Calculated properties

Crystal & Symmetry & Method & low-frequency dielectric constant \\
\hline
Ba2GaNbO6 & Fm-3m & PBEsol & 32.0 \\
RaInO6I & P312 & r2SCAN & 9.4 \\
NaGeO6I & P312 & PBEsol+D3(BJ) & 7.9 \\
Na3VO4 (trisodium vanadate) & I-42m & LDA+U & 5.1 \\